First-principles data

Co4PdSe8 (I-4m2), Al substituting for Co, 1 in 8 by GGA-PBEsol -> electronic DOS in a window of about ±0.4 eV centered on the Fermi energy 0.615 states/eV per atom
YPdAl (Pnma) by MS1 -> electronic DOS in a window of about ±0.4 eV centered on the Fermi energy 0.516 states/eV per atom
Co1 Fe1 P2 Pd2 (P-4m2) by r²SCAN-L -> electronic DOS in a window of about ±0.4 eV centered on the Fermi energy 0.597 states/eV per atom
C3 Ta4 V2 (P3m1), neutral vanadium monovacancy (site 1 of 2), 36-atom simulation cell by r²SCAN -> electronic DOS in a window of about ±0.4 eV centered on the Fermi energy 0.418 states/eV per atom
ZrCuAl2 (P4/mmm) by GGA-PBEsol -> electronic DOS in a window of about ±0.4 eV centered on the Fermi energy 0.408 states/eV per atom
IrPt2CuAl8 (C222), neutral Pt vacancy (next to 8 Al and 2 Cu), 36-atom cell by r²SCAN -> electronic DOS in a window of about ±0.4 eV centered on the Fermi energy 0.379 states/eV per atom
B2 Co8 Ni1 Si4 (I-42m), neutral Ni on the Co site, 30-atom simulation cell by r²SCAN -> electronic DOS in a window of about ±0.4 eV centered on the Fermi energy 0.747 states/eV per atom
CaLa3InSnGe4 (Pm) by BEEF-vdW -> electronic DOS in a window of about ±0.4 eV centered on the Fermi energy 0.461 states/eV per atom, mixing enthalpy with respect to P4/m La4InSnGe4 and P4/m Ca4InSnGe4 -8.496 meV/atom
Mo1 N2 Zr1 (Pnma), O at the N position (next to 3 Mo and 3 Zr), substitution level 1/16 by TM -> electronic DOS in a window of about ±0.4 eV centered on the Fermi energy 0.304 states/eV per atom
ScTa2Al4 (I4/mmm) by r²SCAN+rVV10 -> electronic DOS in a window of about ±0.4 eV centered on the Fermi energy 0.421 states/eV per atom
C2 S2 Sc3 Y1 (P3m1), neutral C on the S site (next to 3 Sc and 3 Y), 32-atom simulation cell by GGA-PBEsol -> electronic DOS in a window of about ±0.4 eV centered on the Fermi energy 0.318 states/eV per atom
As2 Hf4 P1 Sb1 (P-6m2), In at the Sb position, substitution level 1/4 by GGA-PBEsol -> electronic DOS in a window of about ±0.4 eV centered on the Fermi energy 0.368 states/eV per atom
Pt1 Te1 (P6_3/mmc), Li at the Pt position, substitution level 1/16 by r²SCAN -> electronic DOS in a window of about ±0.4 eV centered on the Fermi energy 0.508 states/eV per atom
Ge2 Sc1 Y1 (Pmc2_1), neutral Sc on the Y site, 32-atom simulation cell by HSE06 -> electronic DOS in a window of about ±0.4 eV centered on the Fermi energy 0.379 states/eV per atom
ThSi2-type yttrium disilicide, Re at the Si position, substitution level 1/20 by HSE06 -> electronic DOS in a window of about ±0.4 eV centered on the Fermi energy 0.365 states/eV per atom
Fe1 Ir1 Ti2 (Fm-3m), Ru at the Fe position, substitution level 1/8 by GGA-PBEsol -> electronic DOS in a window of about ±0.4 eV centered on the Fermi energy 0.690 states/eV per atom, spin polarization near EF 40.21 %, total spin magnetic moment of the cell 5.929 μ_B, maximum site-projected spin moment 1.327 μ_B
Fe2 Pd1 (Fd-3m), neutral Fe monovacancy, 24-atom simulation cell by rMS-RPBEl -> electronic DOS in a window of about ±0.4 eV centered on the Fermi energy 0.643 states/eV per atom, spin polarization near EF -45.35 %, total spin magnetic moment of the cell 44.65 μ_B, maximum site-projected spin moment 2.935 μ_B
Co1 Ge4 Ni1 (Fmmm) by HSE06 -> electronic DOS in a window of about ±0.4 eV centered on the Fermi energy 0.266 states/eV per atom
Ca4Rh3H12 (Im-3m), N substituting for H (1-fold site), 1 in 24 by GGA-PBEsol (remark: doubtful) -> electronic DOS in a window of about ±0.4 eV centered on the Fermi energy 0.100 states/eV per atom
ordered Sn0.0625Ge0.9375 (P-42m) by HSE06 -> electronic DOS in a window of about ±0.4 eV centered on the Fermi energy 0.012 states/eV per atom
P2 Pd7 Sc1 (I4/mmm) by r²SCAN+rVV10 -> electronic DOS in a window of about ±0.4 eV centered on the Fermi energy 0.355 states/eV per atom
Al2 Au8 Mg1 (P-1), neutral Au monovacancy (13-fold site), 33-atom simulation cell by HISS -> electronic DOS in a window of about ±0.4 eV centered on the Fermi energy 0.207 states/eV per atom
Ti4SnC2Se (P-6m2), neutral C vacancy, 32-atom cell by r²SCAN -> electronic DOS in a window of about ±0.4 eV centered on the Fermi energy 0.512 states/eV per atom
Ag2 Au1 Ba3 Mg6 Pt3 (Fmm2) by GGA-PBEsol -> electronic DOS in a window of about ±0.4 eV centered on the Fermi energy 0.434 states/eV per atom, mixing enthalpy with respect to I4mm BaMg2PtAu and I4mm BaMg2PtAg 0.110 meV/atom
Pt7Pd (Fm-3m), Ag substituting for Pt (next to 12 Pt), 1 in 28 by MS-B86bl -> electronic DOS in a window of about ±0.4 eV centered on the Fermi energy 1.486 states/eV per atom
Y6SiS5 (C2/m), Se substituting for S (site 2 of 3), 20% Se by LAK -> electronic DOS in a window of about ±0.4 eV centered on the Fermi energy 0.362 states/eV per atom
titanium(III) sulfide (R-3) by BLYP -> electronic DOS in a window of about ±0.4 eV centered on the Fermi energy 0.670 states/eV per atom
Ag1 O2 Sr1 (P4/mmm) by r²SCAN -> electronic DOS in a window of about ±0.4 eV centered on the Fermi energy 0.153 states/eV per atom, Voigt–Reuss–Hill shear modulus 52.95 GPa, E_Hill 136.1 GPa, elastic stiffness coefficient c11 277.4 GPa, elastic stiffness coefficient c12 113.9 GPa, elastic stiffness coefficient c13 28.51 GPa
Cu2 Rh1 Sc1 (P4/mmm), neutral Sc monovacancy, 32-atom simulation cell by r²SCAN -> electronic DOS in a window of about ±0.4 eV centered on the Fermi energy 0.262 states/eV per atom
Cu1 I1 Mg1 P1 (Pmm2) by LDA -> electronic DOS in a window of about ±0.4 eV centered on the Fermi energy 0.465 states/eV per atom
Ta15 W1 (Pm-3m), Zr at the Ta position (site 1 of 4), substitution level 1/30 by r²SCAN+SOC -> electronic DOS in a window of about ±0.4 eV centered on the Fermi energy 1.250 states/eV per atom
Nb4Cr4CN3 (Amm2), S substituting for N (site 2 of 2), 1 in 6 by LDA -> electronic DOS in a window of about ±0.4 eV centered on the Fermi energy 0.461 states/eV per atom